Calculated properties

formula	system	theory	remark	result
the aqueous cleavage of the Si-O bond of Si(NH2)(OH)2-OSiH3 (a cluster model of silicon oxynitride) by two HF	3 further explicit waters, etchant at 1 mol/L, its parts already together, associative path	r²SCAN-D4/SMD//B3LYP-D4	this method missed its lab check; probably overstates the barrier, as another protonated group would leave first	overall free-energy barrier ΔG‡ (25 °C, largest climb from the reactants or any earlier minimum) 41.7 kJ/mol; log10 of the Eyring rate constant per bond (s⁻¹) at 25 °C and 1 M preassociated etchant 5.5
acid hydrolysis of the Si–Si bond in the silicon cluster model Si(SiH$_3$)$_2$F-SiH$_3$ by H$_3$O⁺ in aqueous solution	3 additional explicit water molecules, 1 M etchant, direct pathway without an adduct, not the lowest path found	DLPNO-CCSD(T)/CBS//B3LYP-D4 plus ωB97M-V/SMD solvation	this method missed its lab check; probably too high, as the hydronium must stay beside the bond	overall free-energy barrier ΔG‡ (25 °C, largest climb from the reactants or any earlier minimum) 182.5 kJ/mol
the aqueous cleavage of the Hf-O bond of Hf(OSiH3)2(OH)-OSiH3 (a cluster model of a silicate of Hf) by H3PO4	3 further explicit waters, etchant at 1 mol/L, a path on which the metal first binds the new group	ωB97M-V/SMD//B3LYP-D4	this method missed its lab check; the metal has fewer neighbors than in many solids, so may react far more easily than its film; the metal may hold too few waters; ωB97M-V's barriers on metals are below measured ones; forms with a further bridge, which can be much lower, were left out	overall free-energy barrier ΔG‡ (25 °C, largest climb from the reactants or any earlier minimum) 57.0 kJ/mol; lg(k/s⁻¹) per bond from Eyring theory at 25 °C and c(etchant) = 1 mol/L 2.8
rupture of the Si–O bond of Si(OH)$_3$-OB(OH)$_2$ (a molecular model of borosilicate glass) by the H$_2$F$_3$⁻ anion in water	3 extra explicit H2O, [etchant] = 1 M, associative pathway	PBE0-D3(BJ)/SMD//B3LYP-D4	this method missed its lab check	overall free-energy barrier ΔG‡ (25 °C, largest climb from the reactants or any earlier minimum) 39.6 kJ/mol; lg(k/s⁻¹) per bond from Eyring theory at 25 °C and c(etchant) = 1 mol/L 5.9
W-O bond breaking by NH$_3$(aq) in WO$_3$ modeled as a WO$_2$(OH)-OWO$_2$OH cluster	3 additional explicit H₂O, etchant at 1 mol L⁻¹, path starting with binding of the new group at the metal center	PBE0-D3(BJ)/SMD//B3LYP-D4	this method missed its lab check; the metal has fewer neighbors than in many solids, so may react far more easily than its film; the metal may hold too few waters; ωB97M-V's barriers on metals are below measured ones; forms with a further bridge, which can be much lower, were left out	overall free-energy barrier ΔG‡ (25 °C, largest climb from the reactants or any earlier minimum) 65.3 kJ/mol; lg(k/s⁻¹) per bond from Eyring theory at 25 °C and c(etchant) = 1 mol/L 1.3
aqueous SiH(OH)$_2$-H + F⁻ reaction (Si–H scission)	3 extra explicit H2O, [etchant] = 1 M, associative pathway	ωB97M-V/C-PCM//B3LYP-D4	this method missed its lab check	overall free-energy barrier ΔG‡ (25 °C, largest climb from the reactants or any earlier minimum) 63.1 kJ/mol; lg(k/s⁻¹) per bond from Eyring theory at 25 °C and c(etchant) = 1 mol/L 1.7
acidic Si–O hydrolysis (cluster: Si(OSiH$_3$)F$_2$-OSiH$_3$, model for: SiO$_2$, etchant: aq. H$_3$O⁺)	4 extra explicit H2O, [etchant] = 1 M, associative pathway	r²SCAN-D4/SMD//B3LYP-D4	this method missed its lab check; probably too high, as the hydronium must stay beside the bond	overall free-energy barrier ΔG‡ (25 °C, largest climb from the reactants or any earlier minimum) 62.3 kJ/mol; lg(k/s⁻¹) per bond from Eyring theory at 25 °C and c(etchant) = 1 mol/L 1.9
aqueous cleavage of the Si-C bond of SiH-CH2 at a corner of the cage Si4(CH2)6, whose other corners bear H (a cluster model of SiC) by HF	with 3 extra water molecules treated explicitly, 1 mol L⁻¹ etchant, direct pathway involving no adduct	LC-ωPBE-D3(BJ)/SMD//B3LYP-D4	this method missed its lab check	overall free-energy barrier ΔG‡ (25 °C, largest climb from the reactants or any earlier minimum) 193.6 kJ/mol; lg(k/s⁻¹) per bond from Eyring theory at 25 °C and c(etchant) = 1 mol/L -21.1
the aqueous cleavage of the Si-H bond of Si(SiH3)(OH)2-H (a cluster model of silicon) by F⁻ with NH4⁺	3 further explicit waters, etchant at 1 mol/L, its parts already together, associative path	LC-ωPBE-D3(BJ)/SMD//B3LYP-D4	this method missed its lab check	overall free-energy barrier ΔG‡ (25 °C, largest climb from the reactants or any earlier minimum) 72.1 kJ/mol; log10 of the Eyring rate constant per bond (s⁻¹) at 25 °C and 1 M preassociated etchant 0.2
tin–oxygen bond rupture by the combined action of HF and H$_3$O⁺ in water for the Sn(OH)$_3$–OSi(OH)$_3$ cluster representing tin silicate	explicit solvation by 3 extra waters, 1 molar etchant in preassociated form, bond from metal to entering group formed first	PBE0-D3(BJ)/SMD//B3LYP-D4	this method missed its lab check; the metal has fewer neighbors than in many solids, so may react far more easily than its film; the metal may hold too few waters; ωB97M-V's barriers on metals are below measured ones; forms with a further bridge, which can be much lower, were left out	overall free-energy barrier ΔG‡ (25 °C, largest climb from the reactants or any earlier minimum) 69.1 kJ/mol; log10 of the Eyring rate constant per bond (s⁻¹) at 25 °C and 1 M preassociated etchant 0.7
scission of the Si-N bond of SiF$_3$-NHSiH$_3$ (a Si3N4 model cluster) by HF$_2$⁻ in aqueous solution	plus 4 explicit H2O, etchant conc. 1 M, proceeding associatively on a path other than the lowest found	PBE0-D3(BJ)/SMD//B3LYP-D4	this method missed its lab check; ωB97M-V's Si-N barriers are far below those from measured etch rates	overall free-energy barrier ΔG‡ (25 °C, largest climb from the reactants or any earlier minimum) 36.6 kJ/mol
Si–N bond cleavage in Si(CH$_3$)(OH)$_2$-NHSiH$_3$ (SiCN cluster model) by HF$_2$⁻ and NH$_4$⁺ in aqueous solution	with 3 extra water molecules treated explicitly, 1 mol L⁻¹ preassembled etchant, via an associative pathway	ωB97M-V/C-PCM//B3LYP-D4	this method missed its lab check; ωB97M-V's Si-N barriers are far below those from measured etch rates	overall free-energy barrier ΔG‡ (25 °C, largest climb from the reactants or any earlier minimum) 70.2 kJ/mol; log10 of the Eyring rate constant per bond (s⁻¹) at 25 °C and 1 M preassociated etchant 0.5
H$_2$O$_2$-induced Ge–Si bond oxidation with F⁻ participation in aqueous medium for a cluster mimicking SiGe (Ge(SiH$_3$)$_3$-SiH$_3$)	3 further explicit waters, etchant at 1 mol/L, its parts already together, a third alternative to the lowest path found, multistep oxidation	r²SCAN-D4/SMD//B3LYP-D4	this method missed its lab check; ωB97M-V's barriers for Ge and SiGe are far above those from measured etch rates	overall free-energy barrier ΔG‡ (25 °C, largest climb from the reactants or any earlier minimum) 63.8 kJ/mol
the aqueous cleavage of the Si-P bond of Si(OH)3-PH2 (a cluster model of phosphorus-doped silicon) by HF	3 further explicit waters, etchant at 1 mol/L, associative path	DLPNO-CCSD(T)/CBS//B3LYP-D4 plus ωB97M-V/SMD solvation	this method missed its lab check	overall free-energy barrier ΔG‡ (25 °C, largest climb from the reactants or any earlier minimum) 71.1 kJ/mol; lg(k/s⁻¹) per bond from Eyring theory at 25 °C and c(etchant) = 1 mol/L 0.3
the aqueous cleavage of the Si-O bond of Si(OH)2F-OSiH3 (a cluster model of SiO2) by HF	6 further explicit waters, etchant at 1 mol/L, an alternative to the lowest path found, associative path	ωB97M-V/C-PCM//B3LYP-D4	this method missed its lab check	overall free-energy barrier ΔG‡ (25 °C, largest climb from the reactants or any earlier minimum) 45.6 kJ/mol
Si-N bond scission by aqueous H$_3$PO$_4$ in Si(NH$_2$)$_2$F-NHSiH$_3$ (a model cluster for Si3N4)	plus 6 explicit H2O, etchant conc. 1 M, proceeding associatively on a path other than the lowest found	ωB97M-V/C-PCM//B3LYP-D4	this method missed its lab check; ωB97M-V's Si-N barriers are far below those from measured etch rates	overall free-energy barrier ΔG‡ (25 °C, largest climb from the reactants or any earlier minimum) 48.5 kJ/mol
the aqueous oxidation of the Ge-Se bond of GeH2(OH)-SeGeH3 (a cluster model of GeSe) by H2O2	3 further explicit waters, etchant at 1 mol/L, multistep oxidation	PBE0-D3(BJ)/SMD//B3LYP-D4	this method missed its lab check; B3LYP-D4 and ωB97M-V disagree, so the saddle may be misplaced	overall free-energy barrier ΔG‡ (25 °C, largest climb from the reactants or any earlier minimum) 114.1 kJ/mol; lg(k/s⁻¹) per bond from Eyring theory at 25 °C and c(etchant) = 1 mol/L -7.2
the aqueous cleavage of the Si-O bond of Si(OH)-O at a corner of the cube Si8O12, whose other corners bear H (a cluster model of SiO2) by water (helped by H3PO4)	3 further explicit waters, etchant at 1 mol/L, associative path	ωB97M-V/C-PCM//B3LYP-D4	this method missed its lab check	overall free-energy barrier ΔG‡ (25 °C, largest climb from the reactants or any earlier minimum) 95.5 kJ/mol; lg(k/s⁻¹) per bond from Eyring theory at 25 °C and c(etchant) = 1 mol/L -3.9
Si–O bond cleavage in Si(OH)$_3$-OGa(OH)$_2$(H$_2$O) (gallium silicate cluster model) by H$_3$PO$_4$ in aqueous solution	3 extra explicit H2O, [etchant] = 1 M, associative pathway	ωB97M-V/SMD//B3LYP-D4	this method missed its lab check; the metal has fewer neighbors than in many solids, so may react far more easily than its film; the metal may hold too few waters; forms with a further bridge, which can be much lower, were left out	overall free-energy barrier ΔG‡ (25 °C, largest climb from the reactants or any earlier minimum) 58.5 kJ/mol; lg(k/s⁻¹) per bond from Eyring theory at 25 °C and c(etchant) = 1 mol/L 2.5
the aqueous cleavage of the Si-O bond of SiF3-OTi(OH)3 (a cluster model of a silicate of Ti) by HF	3 further explicit waters, etchant at 1 mol/L, associative path	ωB97M-V/C-PCM//B3LYP-D4	this method missed its lab check; the metal has fewer neighbors than in many solids, so may react far more easily than its film; the metal may hold too few waters; forms with a further bridge, which can be much lower, were left out	overall free-energy barrier ΔG‡ (25 °C, largest climb from the reactants or any earlier minimum) 55.9 kJ/mol; lg(k/s⁻¹) per bond from Eyring theory at 25 °C and c(etchant) = 1 mol/L 3.0
aqueous cleavage of the Si-C bond of Si(OH)-CH2 at a corner of the cage Si4(CH2)6, whose other corners bear H (a cluster model of SiC) by acid hydrolysis with H3O⁺	3 additional explicit water molecules, 1 M etchant, direct pathway without an adduct, not the lowest path found	ωB97M-V/C-PCM//B3LYP-D4	this method missed its lab check; probably too high, as the hydronium must stay beside the bond	overall free-energy barrier ΔG‡ (25 °C, largest climb from the reactants or any earlier minimum) 170.6 kJ/mol
Ge–H bond cleavage in the germanium cluster model GeH$_2$(GeH$_3$)-H by NH$_2$O⁻ in aqueous solution	plus 3 explicit H2O, etchant conc. 1 M, proceeding associatively on a path other than the lowest found	PBE0-D3(BJ)/SMD//B3LYP-D4	this method missed its lab check; ωB97M-V's barriers for Ge and SiGe are far above those from measured etch rates	overall free-energy barrier ΔG‡ (25 °C, largest climb from the reactants or any earlier minimum) 120.4 kJ/mol
Hf-N scission by HF at an oxidized Hf nitride surface (aqueous, cluster model HfF$_3$-NH$_2$)	3 additional explicit H₂O, etchant at 1 mol L⁻¹, path starting with binding of the new group at the metal center	ωB97M-V/SMD//B3LYP-D4	this method missed its lab check; the metal has fewer neighbors than in many solids, so may react far more easily than its film; the metal may hold too few waters; ωB97M-V's barriers on metals are below measured ones	overall free-energy barrier ΔG‡ (25 °C, largest climb from the reactants or any earlier minimum) 43.2 kJ/mol; lg(k/s⁻¹) per bond from Eyring theory at 25 °C and c(etchant) = 1 mol/L 5.2
the aqueous oxidation of the Si-Si bond of Si(SiH3)2F-SiH3 (a cluster model of silicon) by H2SO5	3 further explicit waters, etchant at 1 mol/L, its parts already together, multistep oxidation	ωB97M-V/SMD//B3LYP-D4	this method missed its lab check	overall free-energy barrier ΔG‡ (25 °C, largest climb from the reactants or any earlier minimum) 103.1 kJ/mol; log10 of the Eyring rate constant per bond (s⁻¹) at 25 °C and 1 M preassociated etchant -5.3
scission of the Si-N bond of Si(OH)$_3$-NHSiH$_3$ (a Si3N4 model cluster) by OH⁻ in aqueous solution	2 extra explicit H2O, [etchant] = 1 M, associative pathway	DLPNO-CCSD(T)/CBS//B3LYP-D4 plus ωB97M-V/SMD solvation	this method missed its lab check; ωB97M-V's Si-N barriers are far below those from measured etch rates	overall free-energy barrier ΔG‡ (25 °C, largest climb from the reactants or any earlier minimum) 56.9 kJ/mol; lg(k/s⁻¹) per bond from Eyring theory at 25 °C and c(etchant) = 1 mol/L 2.8
aqueous cleavage of the Si-O bond of Si(CH$_2$NH$_2$)(OH)$_2$-OSiH$_3$ (a cluster model of a low-k film or a silane's monolayer) by F⁻	plus 3 explicit H2O, etchant conc. 1 M, proceeding associatively on a path other than the lowest found	ωB97M-V/C-PCM//B3LYP-D4	this method missed its lab check	overall free-energy barrier ΔG‡ (25 °C, largest climb from the reactants or any earlier minimum) 64.8 kJ/mol
HF$_2$⁻-mediated Ge–O bond scission in the GeO$_2$ model cluster Ge(OH)$_3$-OGe(OH)$_3$ in water	without additional explicit water molecules, etchant 1 mol L⁻¹, associative route	LC-ωPBE-D3(BJ)/SMD//B3LYP-D4	this method missed its lab check; the vibrations don't confirm a saddle; with so few waters the barrier may be far off	overall free-energy barrier ΔG‡ (25 °C, largest climb from the reactants or any earlier minimum) 33.8 kJ/mol; lg(k/s⁻¹) per bond from Eyring theory at 25 °C and c(etchant) = 1 mol/L 6.9
Sn-O bond breaking by HF(aq) in SnO$_2$ modeled as a Sn(OH)$_3$-OSn(OH)$_3$ cluster	1 further explicit water, etchant at 1 mol/L, an alternative to the lowest path found, a path on which the metal first binds the new group	ωB97M-V/C-PCM//B3LYP-D4	this method missed its lab check; the metal has fewer neighbors than in many solids, so may react far more easily than its film; the metal may hold too few waters; ωB97M-V's barriers on metals are below measured ones; forms with a further bridge, which can be much lower, were left out	overall free-energy barrier ΔG‡ (25 °C, largest climb from the reactants or any earlier minimum) 64.7 kJ/mol
acidic hydrolysis of Si(SiH$_3$)$_3$–Cl (a cluster model for Si after halogen-based etching) at its Si–Cl bond by H$_3$O⁺ in water	1 extra explicit H2O, 1 M etchant, direct path, no adduct	ωB97M-V/SMD//B3LYP-D4	this method missed its lab check; rough, as its top isn't a saddle; with so few waters the barrier may be far off	overall free-energy barrier ΔG‡ (25 °C, largest climb from the reactants or any earlier minimum) 116.0 kJ/mol; lg(k/s⁻¹) per bond from Eyring theory at 25 °C and c(etchant) = 1 mol/L -7.5; log_10 of the second-order transition-state theory rate constant per bond in M⁻¹ s⁻¹ (25 °C, dilute limit) -7.5
OH⁻-mediated W–O bond scission in the WO$_3$ model cluster WO$_2$(OH)-OWO$_2$OH in water	+1 explicit H2O, [etchant] = 1 M, hydrolytic route	r²SCAN-D4/SMD//B3LYP-D4	this method missed its lab check; the metal has fewer neighbors than in many solids, so may react far more easily than its film; the metal may hold too few waters; with so few waters the barrier may be far off; ωB97M-V's barriers on metals are below measured ones; forms with a further bridge, which can be much lower, were left out	overall free-energy barrier ΔG‡ (25 °C, largest climb from the reactants or any earlier minimum) 24.2 kJ/mol; lg(k/s⁻¹) per bond from Eyring theory at 25 °C and c(etchant) = 1 mol/L 8.5
reaction in which the HF$_2$⁻ anion, accompanied by the NH$_4$⁺ cation, splits the Si–O bond of Si(OSiH$_3$)(CH$_3$)$_2$–OSiH$_3$ (a cluster model of a low-permittivity organosilicate) in water	reactants plus 3 explicit H2O, preformed etchant complex conc. 1 M, associative mechanism, alt. to lowest path found	ωB97M-V/SMD//B3LYP-D4	this method missed its lab check	overall free-energy barrier ΔG‡ (25 °C, largest climb from the reactants or any earlier minimum) 81.1 kJ/mol
Al-N bond breaking by HCl(aq) in AlN modeled as an Al(NH$_2$)$_2$(NH$_3$)-NHAl(NH$_2$)$_2$(NH$_3$) cluster	extra explicit H2O: 3, etchant: 1 mol/L, preassociated, pathway: direct, no adduct	r²SCAN-D4/SMD//B3LYP-D4	this method missed its lab check; the metal has fewer neighbors than in many solids, so may react far more easily than its film; the metal may hold too few waters; ωB97M-V's barriers on metals are below measured ones; forms with a further bridge, which can be much lower, were left out	overall free-energy barrier ΔG‡ (25 °C, largest climb from the reactants or any earlier minimum) 103.7 kJ/mol; log10 of the Eyring rate constant per bond (s⁻¹) at 25 °C and 1 M preassociated etchant -5.4